crystal  system  theory  remark  result
aqueous oxidation of the Si-Si bond of Si(SiH3)(NH2)(OH)-SiH3 (a cluster model of silicon with nitrogen) by peracetic acid  3 more waters included explicitly, 1 mol dm⁻³ etchant, oxidation proceeds stepwise  ωB97M-V/C-PCM//B3LYP-D4  this method missed its lab check  Gibbs energy of the reactant complex relative to the separated reactants (25 °C) 31.8 kJ/mol; Gibbs energy of the first transition state relative to the separated reactants (Si-O forms, 25 °C) 51.4 kJ/mol; Gibbs energy of the intermediate relative to the separated reactants (adduct, 25 °C) -1.2 kJ/mol; Gibbs energy of the second transition state relative to the separated reactants (2 Si-O bonds form, Si-Si breaks and O-O breaks, 25 °C) 33.4 kJ/mol; Gibbs energy of the product complex relative to the separated reactants (25 °C) -549.1 kJ/mol
F⁻-induced Ge–Si bond scission in the SiGe model cluster Ge(GeH3)(SiH3)(OH)-SiH3 in water  3 extra explicit H2O, [etchant] = 1 M, direct route, no adduct  LC-ωPBE-D3(BJ)/SMD//B3LYP-D4  this method missed its lab check  Gibbs energy of the reactant complex relative to the separated reactants (25 °C) 28.8 kJ/mol; Gibbs energy of the intermediate relative to the separated reactants (with the bond broken and a new group on the center, 25 °C) 155.5 kJ/mol; Gibbs energy of the second transition state relative to the separated reactants (H transfer, 25 °C) 154.9 kJ/mol; Gibbs energy of the product complex relative to the separated reactants (25 °C) 45.7 kJ/mol